Calculated properties

| compound | symmetry | functional | lowest zone-center optical phonon frequency (negative if imaginary) [1/cm] |
|---|---|---|---|
| SrZnGa$_{2}$ | Cmcm | PET-OMAD-S (machine-learned potential) | 71.30 |